| crystal | space group | system | method | remark | ⁹¹Zr quadrupole coupling constant C_Q [MHz] |
|---|---|---|---|---|---|
| ZrHfO4 | Pc | W atom occupying a Hf lattice site complexed with a H interstitial defect (W(Hf)–H(i)), polar orthorhombic phase, Hf and Zr in alternate (001) planes, charge 0, spin 1/2, about C1 symmetry, nucleus: Zr with 7 O at 2.04 to 2.26 Å, 3.49 Å from the atom with the most spin | DD-PBE0 on HSE06 geometries | not checked against measurements | 21.9 |
| monoclinic ZrO2 | P21/c | Co on Zr's site, charge +2, spin 5/2, about C1 symmetry, nucleus: Zr with 7 O at 2.02 to 2.28 Å, 3.93 Å from the atom with the most spin | DD-PBE0 on HSE06 geometries | not checked against measurements; a lower, rearranged state exists; the ground state is unsure | -44.1 |